First-principles data

ScGa₂N₃ (Imm2) by PBEsol on HSE06 bands + SOC => direction-averaged μe at 300 K 867.0 cm²/Vs, isotropically averaged hole mobility (T = 300 K) 33.48 cm²/Vs
AlGaO₂Cl₂ (Pmm2) by optB88-vdW => lowest ω_opt(Γ) (< 0 if imaginary) 109.7 cm-1